Computed values

crystal; system; theory; remark; IIR per cell (E ⊥ surface) [km/mol]
α-cristobalite SiO2(101) with 4.9 single silanols per nm²; "band of the torsion of OH bonded to Si (mixed with the skeletal bend at B bonded to three O; one mode per cell) at the reacting site after the step B-O-H* + Hf(NMe2)4 → B-O-Hf(NMe2)3* + HNMe2 (earlier: BCl3 binds at O-H and loses Cl as HCl, then H2O replaces the grafted group's Cl with OH, releasing HCl (twice)), 1.6 nm² cell"; r²SCAN+rVV10; "not checked against measurements; the product may have lower forms; less sure, as it couples to atoms that were held"; 16